First-principles data

Formula; System; Method; Remark; Result
amorphous SiO2 with 4.1 Si-CH3 per nm²; etch step (*O)2Si(CH3)2 + HF(g) + HF(g) → (*O)SiF(CH3)2 + *OH + HF(g) (HF breaking the Si-O back bond, with a second HF as the proton's relay), at the Si that starts bonded to O at 1.64, O at 1.65, C at 1.84 and C at 1.85 Å, whose 1.65 Å bond breaks, 1.45 nm² cell; HSE06-D3(BJ)//r2SCAN+rVV10 with a ωB97M-V cluster correction; "r2SCAN+rVV10 missed its lab check on barriers; may include the release of crowding strain; one patch of a glass that a learned potential made; one site of one small amorphous model"; "forward barrier from the adsorbed state 1.04 eV; transition-state energy relative to the separated reactants 0.22 eV; activation energy of the reverse reaction starting from the adsorbed products 1.03 eV; overall Ea (max. rise from any state to a later one, incl. desorption) 1.08 eV"
otherwise adsorbate-free Si(001)-(2×1); "reaction BCl* → B* + Cl* (decomposition of an adsorbed fragment; the group's Cl moves to a surface Si atom that is bonded to its site) bridging neighbouring atoms of two dimers in one row (Si and Si), lateral cell area of 2.36 nm²"; r2SCAN+rVV10; "this method missed its lab check on barriers; a state with two lone dangling bonds may have a lower, spin-polarized form; the surface rearranged as it relaxed"; "reaction barrier 1.39 eV; activation energy for the back reaction 1.22 eV"